{"compound": "Ti(ads) on the FeB-type TiSi(110) surface (Si/Ti termination)", "system": "bulk-terminated surface", "method": "RPBE", "remark": "the same calculation in r2SCAN missed its lab check on pure metals' adatoms; uses lower magnetic states in which it wasn't relaxed; another, rearranged cut of this plane is lower; this ideal face wouldn't be stable in equilibrium", "migration barrier (along [001]) [eV]": 1.35, "activation energy of diffusion, formation plus migration (along [001], stoichiometric crystal at 300 °C) [eV]": 2.26}
{"compound": "an isolated pair of neutral Ne and Ni atoms", "system": "lowest electronic state found, relative to the separate atoms", "method": "scalar-relativistic ωB97M-V", "remark": "not checked against measurements", "interaction energy (0.15 Å apart) [eV]": 9543.2, "interaction energy (0.2 Å apart) [eV]": 5418.4, "interaction energy (0.25 Å apart) [eV]": 3404.0, "interaction energy (0.3 Å apart) [eV]": 2301.5, "interaction energy (0.35 Å apart) [eV]": 1554.1, "interaction energy (0.4 Å apart) [eV]": 1063.3}
{"compound": "gaseous TeCl(SMe)", "system": "name: chloro(methanethiolato)tellurium", "method": "PBE0-D3(BJ)//ωB97X-D3(BJ)", "remark": "not checked against measurements", "vertical ionization energy [eV]": 8.46, "adiabatic ionization energy [eV]": 8.21, "vertical electron affinity [eV]": 0.60, "adiabatic electron affinity [eV]": 1.85, "anion vertical detachment energy [eV]": 3.14}
{"compound": "Li2AgSn", "space_group": "Fm-3m", "system": "r2SCAN structure", "method": "GGA-PBEsol", "remark": "the lattice has imaginary phonons at 295 K in one or more functionals", "mean Fermi velocity [×10⁵ m/s]": 10.7}
{"compound": "gaseous BMe(AsH3)", "system": "name: (arsine)(methyl)boron", "method": "ωB97M-V//ωB97X-D3(BJ)", "remark": "a ground state's spin is unsure", "ground-state spin multiplicity": 1}
{"compound": "zinc-blende InAs", "space_group": "F-43m", "system": "Sn on In's site, charge +1, no free-carrier scattering, 1e20 defects/cm³", "method": "r²SCAN + T-matrix and Boltzmann transport", "remark": "this method missed its lab check on dopants that give free carriers; the host's gap nearly or wholly closes in this functional", "mean phonon-defect scattering rate from the mass change alone (0.5 THz) [ns⁻¹]": 7.6e-05, "mean phonon-defect scattering rate from the mass change alone (1 THz) [ns⁻¹]": 0.0024, "mean phonon-defect scattering rate from the mass change alone (1.5 THz) [ns⁻¹]": 0.055, "mean phonon-defect scattering rate from the mass change alone (2 THz) [ns⁻¹]": 0.054}
{"compound": "ZnInGaO₄ (indium gallium zinc oxide)", "space_group": "R3m, rhombohedral", "system": "Be(In)", "method": "HSE", "remark": "a charge may not be stable; the carriers may be the host's own; the host's gap may be too narrow; not checked against measurements", "transition level above valence band (+3/+2) [eV]": 0.58, "transition level below conduction band (+3/+2) [eV]": 2.45}
{"compound": "dissociation of adsorbed Al(CH₃) into adsorbed Al and CH₃ on the W(110) surface", "method": "harmonic transition-state theory on rev-vdW-DF2", "remark": "this method missed its lab check on barriers; no saddle, as the path falls straight to the products", "log10 of the forward rate constant in s⁻¹ (200 °C)": 4.8, "log10 of the forward rate constant in s⁻¹ (300 °C)": 5.9, "log10 of the forward rate constant in s⁻¹ (400 °C)": 6.7, "log10 of the backward rate constant in s⁻¹ (300 °C, per site at unit coverages)": 6.7}
{"compound": "transition state in the aqueous cleavage of the Si-N bond of Si(OH)-NH at a corner of the cage Si4(NH)6, whose other corners bear H (a cluster model of silicon nitride) by HF2⁻", "system": "3 further explicit waters, etchant at 1 mol/L, direct path with no adduct; at this point: Si-F forms and Si-N breaks", "method": "ωB97M-V/SMD//B3LYP-D4", "Si-N Wiberg bond order (bond to the leaving group)": 0.53, "intrinsic atomic orbital charge on the central Si [e]": 1.78, "intrinsic atomic orbital charge on the leaving N [e]": -0.96, "Si-F Wiberg bond order (forming bond)": 0.07}
{"compound": "alpha-aluminum trifluoride", "system": "Be(Al), Δμ_i = 0 for all elements, relative to the elemental phases", "method": "HSE", "remark": "a lower state may be missing; not checked against measurements", "formation energy with Fermi level in mid gap [eV]": 3.82, "most stable charge with Fermi level in mid gap [e]": -1, "formation energy with Fermi level at valence band top (charge +1) [eV]": 5.74, "formation energy with Fermi level at valence band top (charge 0) [eV]": 7.23, "formation energy with Fermi level at valence band top (charge -1) [eV]": 9.08}
{"compound": "aqueous acid–base equilibrium [MoOF₄(H₂O)] ⇌ H⁺ + [MoOF₄(OH)]⁻", "method": "PBE0-D3(BJ)/SMD//B3LYP-D4 with no outer waters and a literature proton hydration energy", "remark": "the same calculation in ωB97M-V/SMD missed its lab check; the method's mean absolute error on like measurements is 4.1 log units", "pKa at 25 °C": -2.1}
{"compound": "ScAl", "space_group": "Pm3̄m, cubic", "system": "Cl(Sc)", "method": "GGA-PBEsol", "remark": "not checked against measurements; may depend on the cell's size", "formation energy relative to that of Cl's most stable site (extreme Sc-rich limit, where a native defect costs no energy) [eV]": 1.89, "formation energy relative to that of Cl's most stable site (extreme Al-rich limit, where a native defect costs no energy) [eV]": 0.00, "formation energy relative to that of Cl's most stable site (chemical potentials midway between their two extremes) [eV]": 0.93}
{"compound": "polar orthorhombic ZrO₂ (space group Pca2_1) with 6.25% of the cations replaced by Gd and 3.12% of the anions replaced by F", "system": "cell relaxed to zero stress, single Zr₃₀Gd₂O₆₂F₂ SQS, all units switched together via the tetragonal structure", "method": "DFT-LDA", "remark": "not checked against measurements", "switching barrier [meV per formula unit]": 32.3, "energy of the reversed state relative to the start, with the dopants left in place [meV per formula unit]": 4.8, "spontaneous polarization (half the charge switched along c) [μC/cm²]": 51.8}
{"compound": "F-43m InAs host with oxygen incorporated at 3.7% of the arsenic lattice positions (6.6×10²⁰ cm⁻³)", "system": "periodic dopants (q = 0), undoped r2SCAN+rVV10 cell", "method": "r²SCAN", "remark": "not checked against measurements", "mean linear lattice strain if the cell were freed [%]": -0.517, "linear lattice strain per dopant density [Å³]": -7.86, "calculated change in the band gap from the dopants' lattice strain alone [eV]": 0.085}
{"compound": "gas-phase addition reaction of MoOCl₄ with HI giving Mo(OH)Cl₄I", "method": "ωB97X-D3(BJ)", "Hirshfeld charge on the Mo in the product [e]": 0.73}
{"compound": "argutite (germanium oxide)", "system": "V(Ge), charge -3, spin 1/2, about C1 symmetry, nucleus: Ge with 6 O at 1.74 to 1.97 Å, 1.91 Å from the atom with the most spin", "method": "r²SCAN on HSE06 geometries", "quadrupole coupling eQVzz/h of ⁷³Ge [MHz]": 32.8, "net spin on the atom (in its Voronoi cell) [electrons]": -0.009}